DFT results

[HSE] rhombohedral calcium manganese indium sulfide CaMnIn4S8 (R3m), gallium replacing indium (4-fold site), 1 in 8 (remark: not the ground state): substitutional energy = 0.35 eV
[GGA-PBEsol] cubic barium ruthenium iron oxide Ba2RuFeO6 (Fm-3m), fluorine replacing oxygen, 1 in 24 (remark: not the ground state; doubtful): substitutional energy = -1.78 eV
[HSE] tetragonal dizirconium silicide (I4/mcm), cobalt replacing zirconium, 1 in 16 (remark: doubtful: it includes the strain energy of another functional's geometry): substitutional energy = 2.33 eV
[HSE] cubic Zr-Pt-In compound ZrPtIn (F-43m), nickel replacing platinum, 1 in 8: substitutional energy = 1.47 eV
[LDA] chalcopyrite copper gallium telluride, manganese replacing gallium, 1 in 10 (remark: doubtful: it includes the strain energy of another functional's geometry): substitutional energy = 1.81 eV
[GGA-PBEsol] Nb2WCN2 (P-6m2), S substituting for N, 1 in 8: substitutional energy = 2.00 eV
[HSE] AgIn3Sn2S8 (R3m), Bi substituting for Sn (6-fold site), 1 in 4 (remark: doubtful: it includes the strain energy of another functional's geometry): substitutional energy = -0.19 eV
[r²SCAN+rVV10] AgSbS2 (P-1), Mn substituting for Ag (2-fold site), 1 in 8: substitutional energy = -0.48 eV
[r²SCAN] tetragonal U-Ir-Ga compound UIrGa5 (P4/mmm), silicon replacing gallium (12-fold site), 1 in 20: substitutional energy = 0.10 eV
[r²SCAN] monoclinic In2Ga3P4Sb (Cm), silicon replacing phosphorus (site 4 of 4), 1 in 12: substitutional energy = 1.16 eV
[r²SCAN+D4] orthorhombic zinc silicon nitride, bismuth replacing zinc, 1 in 8 (remark: doubtful: it includes the strain energy of another functional's geometry): substitutional energy = 5.79 eV
[SevenNet-l3i5 (machine-learned potential)] zinc-blende gallium(III) phosphide (F-43m), boron replacing gallium, 1 in 27: substitutional energy = 1.20 eV